{"formula": "(101) surface of α-cristobalite SiO2 with 4.9 Q³ silanols per nm²", "case": "reaction O-W(NtBu)2(NMe2)* + NH3 → O-W(NtBu)2(NH2)* + HNMe2 (co-reactant's ligand exchange; following O-H* + W(NtBu)2(NMe2)2 → O-W(NtBu)2(NMe2)* + HNMe2; the grafted W is bonded to one O of the surface), 1.63 nm² surface cell", "xc": "r2SCAN+rVV10", "pre-reaction HOMO level of the slab relative to E_vac [eV]": -5.58, "slab LUMO energy relative to vacuum before the reaction step [eV]": -1.39, "E_HOMO − E_vac of the slab after the reaction step with any gaseous product removed [eV]": -5.94, "vacuum-referenced LUMO level of the slab after the step and desorption of any gaseous product [eV]": -1.69}
{"formula": "bare monoclinic ZrO2(-111)", "case": "reaction Zr(NMe2)4 → Zr(NMe2)3* + NMe2* (dissociative adsorption), 1.33 nm² surface cell", "xc": "r2SCAN+rVV10", "pre-reaction HOMO level of the slab relative to E_vac [eV]": -6.88, "slab LUMO energy relative to vacuum before the reaction step [eV]": -2.72}
{"formula": "H-covered Si0.5Ge0.5(100) surface (2×1, 1 H on each dimer atom)", "case": "etch step (*Ge)(*GeH)(*Si)SiH + Cl2(g) → (*Ge)(*GeH)SiHCl + *SiCl (Cl2 breaking the Si-Si back bond), target Si bound before the step to H at 1.49 Å, another Si at 2.36 Å and two Ge neighbours at 2.40 and 2.45 Å, 2.36 Å bond severed, in-plane cell area 1.22 nm²", "xc": "r2SCAN+rVV10", "remark": "its k-points omit Γ, so the gap may be too wide; one random arrangement of the alloy", "E_HOMO (slab, before reaction, vs. vacuum) [eV]": -5.06, "lowest unoccupied level of the slab relative to the vacuum level before reaction [eV]": -3.38, "vacuum-referenced energy of the slab's highest occupied state after reaction and desorption of any volatile product [eV]": -5.38, "vacuum-referenced energy of the slab's lowest unoccupied state after reaction and desorption of any volatile product [eV]": -3.66}
{"formula": "Si(100)-(2×1), with one H on each dimer atom", "case": "etch step (*Si)2(*SiH)Si(OH) + H2O2(g) → (*Si)(*SiH)Si(OH)2 + *Si(OH) (H2O2 breaking the Si-Si back bond), 1.18 nm² cell", "xc": "r2SCAN+rVV10", "remark": "its k-points omit Γ, so the gap may be too wide", "E_HOMO (slab, before reaction, vs. vacuum) [eV]": -5.13, "lowest unoccupied level of the slab relative to the vacuum level before reaction [eV]": -3.48, "vacuum-referenced energy of the slab's highest occupied state after reaction and desorption of any volatile product [eV]": -5.12, "vacuum-referenced energy of the slab's lowest unoccupied state after reaction and desorption of any volatile product [eV]": -3.27}
{"formula": "β-Ga2O3(010) with 5.8 terminal (μ1) OH and 5.8 bridging OH per nm²", "case": "reaction O-H* + ZnEt2 → O-ZnEt* + C2H6 (first ligand exchange), 1.37 nm² surface cell", "xc": "r2SCAN+rVV10", "pre-reaction HOMO level of the slab relative to E_vac [eV]": -6.92, "slab LUMO energy relative to vacuum before the reaction step [eV]": -3.52, "change in outward electric dipole moment per cell on forming the activated complex from the unreacted surface [e Å]": -0.12}
{"formula": "bare TiO2 anatase (101)", "case": "reaction Zr(NMe2)4 → Zr(NMe2)3* + NMe2* (dissociative adsorption), 1.16 nm² surface cell", "xc": "r2SCAN+rVV10", "pre-reaction HOMO level of the slab relative to E_vac [eV]": -7.85, "slab LUMO energy relative to vacuum before the reaction step [eV]": -4.97, "change in the outward cell dipole on forming the adsorbed products, relative to the surface before the step [e Å]": 0.77}
{"formula": "F/NH-terminated β-Si3N4(0001) (6.0 F/nm², 6.0 NH/nm²)", "case": "etch step (*N)2SiF2 + HF(g) + HF(g) → (*N)SiF3 + *NH + HF(g) (HF breaking the Si-N back bond, with a second HF as the proton's relay; once the site has reacted with 1 HF; the site also has a dative bond to *NH2), 1.50 nm² supercell", "xc": "r2SCAN+rVV10", "remark": "one edge is a state of the slab's back", "E_HOMO (slab, before reaction, vs. vacuum) [eV]": -6.47, "lowest unoccupied level of the slab relative to the vacuum level before reaction [eV]": -1.90}
{"formula": "hydroxylated bixbyite In2O3(111) with 3.4 bridging OH per nm²", "case": "etch step HBr(g) → Br (held as an anion, near the surface but with no covalent bond to it) + H (on 1 O) (HBr splitting its H-Br bond, starting over In and O), 1.78 nm² supercell", "xc": "r2SCAN+rVV10", "E_HOMO (slab, before reaction, vs. vacuum) [eV]": -5.78, "lowest unoccupied level of the slab relative to the vacuum level before reaction [eV]": -4.04, "dipole change Δμ per cell along the outward surface normal (adsorbed-product state minus starting surface) [e Å]": -0.84}
{"formula": "hydrogen-terminated germanium (110) with one Ge-H bond per top-layer atom", "case": "etch step (*Ge)(*GeH)2Ge(NH2) + HCl(g) → (*Ge)(*GeH)GeCl(NH2) + *GeH2 (HCl breaking the Ge-Ge chain bond), 1.36 nm² supercell", "xc": "r2SCAN+rVV10", "remark": "its k-points omit Γ, so the gap may be too wide", "E_HOMO (slab, before reaction, vs. vacuum) [eV]": -5.05, "lowest unoccupied level of the slab relative to the vacuum level before reaction [eV]": -2.93}
{"formula": "hydroxylated m-HfO2(-111) slab carrying 2.3 terminal OH and 2.3 bridging OH groups per square nanometre", "case": "reaction O-H* + O-Mg(OH)* → (O)2Mg* + H2O (condensation; following O-H* + MgCp2 → O-Mg(C5H5)* + CpH and then O-Mg(C5H5)* + H2O → O-Mg(OH)* + CpH; the grafted Mg is bonded to two O and one OH of the surface), 1.31 nm² surface cell", "xc": "r2SCAN+rVV10", "pre-reaction HOMO level of the slab relative to E_vac [eV]": -6.55, "slab LUMO energy relative to vacuum before the reaction step [eV]": -1.73, "change in outward electric dipole moment per cell on forming the activated complex from the unreacted surface [e Å]": -0.24}
{"formula": "symmetric-dimer (2×1) reconstruction of bare diamond(100)", "case": "etch step NF3(g) → F (on 1 C) + NF2 (near the surface, with no covalent bond to it) (NF3 breaking its N-F bond), 1.01 nm² supercell", "xc": "r2SCAN+rVV10", "remark": "its k-points omit Γ, so the gap may be too wide; r2SCAN+rVV10's magnetism here may be an artefact", "E_HOMO (slab, before reaction, vs. vacuum) [eV]": -5.95, "lowest unoccupied level of the slab relative to the vacuum level before reaction [eV]": -4.12}
{"formula": "bare AlAs(110)", "case": "reaction Sn (adatom) + Al (top layer) → Sn (top layer) + Al (adatom) (incorporation of an adatom), 1.36 nm² surface cell", "xc": "r2SCAN+rVV10", "remark": "its k-points omit Γ, so the gap may be too wide", "highest occupied level of the slab (with Sn as an adatom, relative to vacuum) [eV]": -5.16, "lowest unoccupied level of the slab (with Sn as an adatom, relative to vacuum) [eV]": -3.90, "highest occupied level of the slab (with Sn in the top layer, and the Al atom that it displaced as an adatom nearby, relative to vacuum) [eV]": -5.38, "lowest unoccupied level of the slab (with Sn in the top layer, and the Al atom that it displaced as an adatom nearby, relative to vacuum) [eV]": -3.67}